DFT results

* MgBe3Po2Te2 (No. 115): an optimally tuned hybrid (PBE-based) tuned share of exact exchange at short range 36.7 %, spread of the Wannier function that it's tuned on 3.26 Å²
* α-molybdenum trioxide (No. 62), (010) slab: r²SCAN+rVV10 surface energy 0.21 J/m²
* Ni10Ir5OsTe32 (No. 5): r2SCAN density 8.28 g/cm³, energy above competing phases 17 meV/atom, cohesive energy 3.64 eV/atom, states at Fermi level 0.39 per eV per atom
* La2Ir2O7 (No. 36): r2SCAN energy of formation -2.11 eV per atom
* ordered In0.75Al0.25As (No. 215): HSE06 computed least direct gap 0.96 eV, computed band gap with spin-orbit coupling 0.84 eV, density 5.17 g/cm³, energy above competing phases 10 meV/atom
* Sc18Hf4Zn41 (P3): r2SCAN bulk modulus 89 GPa
* MnSn (No. 62): r2SCAN volume 19.9 Å³ per atom
* Sc7Ta8N16 (No. 164), (10-12) slab: r2SCAN surface energy 2.42 J/m²
* HfNiCu2 (No. 59): r2SCAN spin polarisation of the current, negative for the minority spin 0.00 %, lowest plasma frequency of any direction 3.43 eV, highest plasma frequency of any direction 5.05 eV, resistivity times mean free path 14.3 10⁻¹⁶ Ω m², resistivity times mean free path, along the best axis 9.6 10⁻¹⁶ Ω m², resistivity times mean free path, along the worst axis 19.8 10⁻¹⁶ Ω m²
* Ba2Y3Te6 (No. 12): r²SCAN+rVV10 volume 37.1 Å³ per atom
* Ba2WO2N2 (No. 14): r2SCAN bulk modulus 67 GPa
* Tl2ReO6 (P42/mnm): r2SCAN density 9.51 g/cm³, energy above competing phases 174 meV/atom, cohesive energy 4.35 eV/atom, states at Fermi level 0.07 per eV per atom
* BaAgF6 (No. 166): r2SCAN (remark: the magnetic order is undecided) net moment 0.12 μB per atom
* YbAgInGa (No. 62), spin polarization neglected: r2SCAN energy of formation -0.45 eV per atom
* Zn15SnS16 (No. 156): r²SCANh net moment 0.00 μB per atom
* Tl3Sc5O12 (No. 1): r2SCAN density 6.58 g/cm³, energy above competing phases 43 meV/atom, cohesive energy 5.67 eV/atom
* NaZrNTe (No. 129): HSEsol net moment 0.00 μB per atom
* Ag23InBAs7S32 (No. 8): HSE06 energy of formation -0.19 eV per atom
* Hf2WC3 (No. 12): r2SCAN shear modulus 197 GPa, Young's modulus 481 GPa
* NbSn2 (No. 140), (110) slab, slab: large: the study of adsorption in BEEF-vdW (on RPBE's structures) spread of the adsorption energy of H over BEEF-vdW's ensemble 0.08 eV
* CoAlGe (No. 62), (101) slab, slab: large: RPBE adsorption energy of C by RPBE 2.71 eV, adsorption energy of O by RPBE -0.61 eV, adsorption energy of C less that of O by RPBE 3.32 eV
* HgSnBi2 (Pmmn), (101) surface: r²SCAN+rVV10 (remark: perhaps lowered by a distortion) surface energy 0.48 J/m²
* copper(I) tetrabromoaluminate (No. 112): r²SCAN+rVV10 density 4.08 g/cm³, energy above competing phases -13 meV/atom, cohesive energy 3.26 eV/atom
* copper(I) sulfide (No. 63), (011) slab: r2SCAN surface energy 0.36 J/m²
* TaNi2Ru (Cmcm): r2SCAN energy of formation -0.32 eV per atom
* Gd4Ti3O12 (No. 14): HSE06 computed least direct gap 4.19 eV
* CaMo3F20 (P-1): r²SCAN+U+rVV10 energy of formation -2.74 eV per atom
* NaTaTe2 (No. 194): r²SCAN+rVV10 energy of formation -0.63 eV per atom
* ordered Sr0.75Ca0.25Se (No. 65): G0W0 with the Wannier-Mott model (from r²SCAN) (remark: with the binding by the Wannier-Mott model) computed optical gap by G0W0 and the Bethe-Salpeter equation 3.85 eV, energy of the lowest direct exciton by G0W0 and the Bethe-Salpeter equation 3.88 eV
* Na2Zr3As3S2 (No. 139): r²SCAN+rVV10 volume 20.9 Å³ per atom
* yttrium oxysulfide (No. 71): r2SCAN volume 19.4 Å³ per atom
* Rb2InAsTe (No. 57): r²SCAN+rVV10 volume 38.6 Å³ per atom